According to r2SCAN+rVV10, monoclinic Hf$_{0.5}$Zr$_{0.5}$O$_{2}$, space group P21/c, with Al on 12.5% and W on 6.25% of cation sites (cell and ions relaxed to zero stress, single Hf$_{13}$Zr$_{13}$Al$_{4}$W$_{2}$O$_{64}$ SQS cell) (remark: not checked against measurements) has an arithmetic mean of the Voigt and Reuss bulk moduli of 204 GPa and a shear modulus (Voigt–Reuss–Hill average) of 83 GPa.
According to optB88-vdW//rev-vdW-DF2, the reaction SiH3CH3* → CH3* + SiH3* on Ru(0001) (remark: the same calculation in rev-vdW-DF2 missed its lab check; it probably has a faster way to split; only an estimate, as no saddle converged; a reactant or product has no intact minimum) has a transition-state energy relative to the gas-phase reactant of -1.76 eV.